DFT (PBEsol) predicts that rhombohedral BaSrCuGe [R3m] has an orientation-averaged ρλ product of 26.88 10⁻¹⁶ Ω m², an in-plane ρλ product of 21.61 10⁻¹⁶ Ω m², a product of resistivity and electron mean free path along the c direction of 52.54 10⁻¹⁶ Ω m² and a Poisson's ratio (Voigt–Reuss–Hill average) of 0.312.
DFT (PBEsol) gives cubic PdPtSb [F4̄3m] an orientation-averaged ρλ product of 8.509 10⁻¹⁶ Ω m².
DFT (PBEsol) gives rhombohedral HfTiOS [R3m] an orientation-averaged ρλ product of 12.31 10⁻¹⁶ Ω m², an in-plane ρλ product of 11.01 10⁻¹⁶ Ω m², a product of resistivity and electron mean free path along the c direction of 16.16 10⁻¹⁶ Ω m², a Poisson's ratio (Voigt–Reuss–Hill average) of 0.279, a polycrystalline longitudinal sound velocity of 5.986 km s⁻¹ and a shear sound speed (polycrystalline) of 3.316 km s⁻¹.
DFT (r2SCAN) predicts that tetragonal BaCuTe₂ [I4̄m2] has an orientation-averaged ρλ product of 26.43 10⁻¹⁶ Ω m², an in-plane ρλ product of 36.52 10⁻¹⁶ Ω m², a product of resistivity and electron mean free path along the c direction of 17.03 10⁻¹⁶ Ω m², a Poisson's ratio (Voigt–Reuss–Hill average) of 0.305, a polycrystalline longitudinal sound velocity of 3.397 km s⁻¹ and a shear sound speed (polycrystalline) of 1.801 km s⁻¹.
DFT (PBEsol) gives tetragonal Ru₂GeAl [P4/mmm] an orientation-averaged ρλ product of 8.601 10⁻¹⁶ Ω m², an in-plane ρλ product of 8.370 10⁻¹⁶ Ω m², a product of resistivity and electron mean free path along the c direction of 9.105 10⁻¹⁶ Ω m², a Poisson's ratio (Voigt–Reuss–Hill average) of 0.311, a polycrystalline longitudinal sound velocity of 6.202 km s⁻¹ and a shear sound speed (polycrystalline) of 3.248 km s⁻¹.
DFT (PBEsol) gives tetragonal Mg₂TiAl [P4/mmm] an orientation-averaged ρλ product of 15.87 10⁻¹⁶ Ω m², an in-plane ρλ product of 13.91 10⁻¹⁶ Ω m², a product of resistivity and electron mean free path along the c direction of 22.09 10⁻¹⁶ Ω m² and a Poisson's ratio (Voigt–Reuss–Hill average) of 0.234.
DFT (PBEsol) gives tetragonal VRu₂Si [P4/mmm] an orientation-averaged ρλ product of 9.261 10⁻¹⁶ Ω m², an in-plane ρλ product of 6.782 10⁻¹⁶ Ω m², a product of resistivity and electron mean free path along the c direction of 34.40 10⁻¹⁶ Ω m², a Poisson's ratio (Voigt–Reuss–Hill average) of 0.297, a polycrystalline longitudinal sound velocity of 7.020 km s⁻¹ and a shear sound speed (polycrystalline) of 3.769 km s⁻¹.
DFT (PBEsol) gives tetragonal HfTiSi [I4/mmm] an orientation-averaged ρλ product of 10.76 10⁻¹⁶ Ω m², an in-plane ρλ product of 10.48 10⁻¹⁶ Ω m², a product of resistivity and electron mean free path along the c direction of 11.35 10⁻¹⁶ Ω m², a total-energy difference E − E_P6̄2m of 31.28 meV/atom and a Poisson's ratio (Voigt–Reuss–Hill average) of 0.287.
DFT (PBEsol) predicts that Zr2TiSb [P4/mmm] has an orientation-averaged ρλ product of 10.12 10⁻¹⁶ Ω m², an in-plane ρλ product of 10.13 10⁻¹⁶ Ω m², a product of resistivity and electron mean free path along the c direction of 10.09 10⁻¹⁶ Ω m² and a Poisson's ratio (Voigt–Reuss–Hill average) of 0.343.
DFT (PBEsol) predicts that tetragonal YScAg [I4mm] has an orientation-averaged ρλ product of 13.36 10⁻¹⁶ Ω m², an in-plane ρλ product of 11.19 10⁻¹⁶ Ω m², a product of resistivity and electron mean free path along the c direction of 21.88 10⁻¹⁶ Ω m², a Poisson's ratio (Voigt–Reuss–Hill average) of 0.325, a polycrystalline longitudinal sound velocity of 4.141 km s⁻¹ and a shear sound speed (polycrystalline) of 2.110 km s⁻¹.
DFT (PBEsol) gives tetragonal HfZrMoPt [P4mm] an orientation-averaged ρλ product of 12.37 10⁻¹⁶ Ω m², an in-plane ρλ product of 10.91 10⁻¹⁶ Ω m², a product of resistivity and electron mean free path along the c direction of 16.87 10⁻¹⁶ Ω m², a Poisson's ratio (Voigt–Reuss–Hill average) of 0.342, a polycrystalline longitudinal sound velocity of 4.531 km s⁻¹ and a shear sound speed (polycrystalline) of 2.219 km s⁻¹.
DFT (PBEsol) gives rhombohedral BaNiSi₂ [R3m] an orientation-averaged ρλ product of 20.57 10⁻¹⁶ Ω m², an in-plane ρλ product of 16.98 10⁻¹⁶ Ω m², a product of resistivity and electron mean free path along the c direction of 35.70 10⁻¹⁶ Ω m², a Poisson's ratio (Voigt–Reuss–Hill average) of 0.289, a polycrystalline longitudinal sound velocity of 5.060 km s⁻¹ and a shear sound speed (polycrystalline) of 2.757 km s⁻¹.